ScV2O4 [I41/amd]
functional: r2SCAN
magnetic moment per atom: 0.00 μ_B/atom

MnFe3O5 [Cmcm]
functional: r²SCAN+U
magnetic moment per atom: 0.00 μ_B/atom

In2Cr2F7 [Cmmm]
functional: r²SCAN+U+rVV10
magnetic moment per atom: 0.00 μ_B/atom

CaVTeO6 [P-31c]
functional: r2SCAN
magnetic moment per atom: 0.00 μ_B/atom

CdV2(P2O7)2 [P-1]
functional: r²SCAN+U
magnetic moment per atom: 0.19 μ_B/atom

KFeH4P4O14 [P-1]
functional: r²SCAN+U+rVV10
magnetic moment per atom: 0.00 μ_B/atom

AlCr3VTe8 [R3m]
functional: r²SCAN+rVV10
magnetic moment per atom: 0.77 μ_B/atom

Ca2CuO2Cl2 [I4/mmm]
functional: r2SCAN
magnetic moment per atom: 0.00 μ_B/atom

EuNbO4 [C2/c]
functional: r2SCAN
magnetic moment per atom: 1.00 μ_B/atom

LiAgBaF6 [P312]
functional: r2SCAN
magnetic moment per atom: 0.00 μ_B/atom

BaMn2V2O8 [I4_1/acd]
functional: r²SCAN+U
magnetic moment per atom: 0.00 μ_B/atom

Ba2Cu2RhF12 [P-1]
functional: r2SCAN
magnetic moment per atom: 0.00 μ_B/atom